Computed values

orthorhombic GeSiO4 [Cmmm, No. 65] by DFT-PBEsol → atomic volume 9 Å3/atom